First-principles data

tetragonal Y2HfO3 [I4/mmm]
functional: HSE06 hybrid DFT
mean atomic volume: 13.2 Å³ per atom

cubic Co3PtN [Pm-3m]
functional: OFR2
mean atomic volume: 10.6 Å³ per atom

Be4CdS5 [I-4m2]
functional: DFT-LDA
mean atomic volume: 15.5 Å³ per atom

YPd3Ga4 [P4/mmm]
functional: r2SCAN meta-GGA
mean atomic volume: 18.1 Å³ per atom

tetragonal double perovskite Sr2CdWO6 [I4/m], at 6 GPa
functional: DFT-LDA
mean atomic volume: 12.7 Å³ per atom

beta-silyl rubidium
functional: HISS
mean atomic volume: 18.4 Å³ per atom

rhombohedral LiScAlBiO6 [R3]
functional: BEEF-vdW
mean atomic volume: 11.4 Å³ per atom

trigonal NaAgPtH6 [P312]
functional: DFT (PBEsol)
mean atomic volume: 11.2 Å³ per atom

rhombohedral Si3H12GaN [R3m]
functional: PET-MAD-S 1.6+D3(BJ) (machine-learned potential)
mean atomic volume: 12.0 Å³ per atom

tetragonal CaMgZn2Al [I-4m2], biaxially strained by +0.75% in the (001) plane
functional: PET-OMat-S (machine-learned potential)
mean atomic volume: 21.1 Å³ per atom

tetragonal BaMg2CdGa [I4mm]
functional: HSE06 hybrid DFT
mean atomic volume: 28.0 Å³ per atom

tetragonal ordered Hf0.5Zr0.5SiO4 [I-4], biaxially strained by +2.4% in the (001) plane
functional: DFT (PBEsol)
mean atomic volume: 10.0 Å³ per atom